DFT results

Formula	Functional	Remark	Refractive index at 1550 nm
glassy Ge<sub>47</sub>S<sub>53</sub>	r2SCAN with HSE06's shift	a learned potential made the glass	2.939
glassy Ge<sub>26</sub>Se<sub>41</sub>Si<sub>33</sub>	r2SCAN with HSE06's shift	a learned potential made the glass	3.104
glassy In<sub>11</sub>Se<sub>89</sub>	r2SCAN with HSE06's shift	a learned potential made the glass	2.799
glassy Ge<sub>18</sub>Si<sub>20</sub>Te<sub>62</sub>	r2SCAN with HSE06's shift	a learned potential made the glass	3.496
glassy As<sub>11</sub>Ge<sub>32</sub>Sn<sub>14</sub>Te<sub>43</sub>	r2SCAN with HSE06's shift	a learned potential made the glass	4.751
glassy Ge<sub>30</sub>S<sub>41</sub>Se<sub>29</sub>	r2SCAN with HSE06's shift	a learned potential made the glass	2.181
glassy Ge<sub>13</sub>Te<sub>87</sub>	r2SCAN with HSE06's shift	a learned potential made the glass	4.818
amorphous As22Ge15Te63	r2SCAN with HSE06's shift	a learned potential made the glass	4.369
glassy As<sub>8</sub>Ge<sub>47</sub>Se<sub>45</sub>	r2SCAN with HSE06's shift	a learned potential made the glass	3.717
glassy Ge<sub>10</sub>Sb<sub>20</sub>Se<sub>22</sub>Te<sub>48</sub>	r2SCAN with HSE06's shift	a learned potential made the glass	4.047
amorphous Ge25Sb8Se50Te17	r2SCAN with HSE06's shift	a learned potential made the glass	2.901
glassy Ge<sub>29</sub>S<sub>24</sub>Te<sub>47</sub>	r2SCAN with HSE06's shift	a learned potential made the glass	3.429
amorphous Ge20P14Te59S7	r2SCAN with HSE06's shift	a learned potential made the glass	4.227
amorphous Ge25Sb17Se44Te14	r2SCAN with HSE06's shift	a learned potential made the glass	3.353
glassy Ge<sub>22</sub>Se<sub>23</sub>Te<sub>55</sub>	r2SCAN with HSE06's shift	a learned potential made the glass	3.642
glassy Ge<sub>27</sub>S<sub>20</sub>Sb<sub>13</sub>Se<sub>40</sub>	r2SCAN with HSE06's shift	a learned potential made the glass	2.744